Simulation summary

| Formula | Space group | Case | Method | Remark | EA [eV] |
|---|---|---|---|---|---|
| AlGa3As4(010) slab | Cm | 8.2 Å film | PBE+D3(BJ) | - | 3.8 |
| SnZrS4 | - | (110)-oriented film, about 8 Å thick ({100} on the underlying cubic axes) | GGA-PBEsol | - | 5.3 |
| GaInSeTe | P3m1 | free-standing 2D crystal, 2 layers | HSE06@PBE | doubtful | 4.5 |
| Ga2NP(11-20) slab | P3m1 | 7.0 Å film | PBE+D3(BJ) | - | 4.1 |